compound	case	functional	remark	bulk energy difference ΔE, parent phase minus monoclinic (P21/c) phase [meV per cation]
unsupported (101) nanosheet comprising 8 cationic layers of orthorhombic Pca21-Hf₀.₅Zr₀.₅O₂	polarization along the c axis, alternating Hf/Zr layers, coverage of 3 HCl per 37 Å² on each surface	PBEsol on r2SCAN+rVV10 geometries	not checked against measurements	55.2
unsupported (101) nanosheet comprising 8 cationic layers of orthorhombic Pca21-ZrO₂	polar axis: c, adsorbed HF: 1 per face, cell area: 37 Å²	r2SCAN on r2SCAN+rVV10 geometries	not checked against measurements	50.0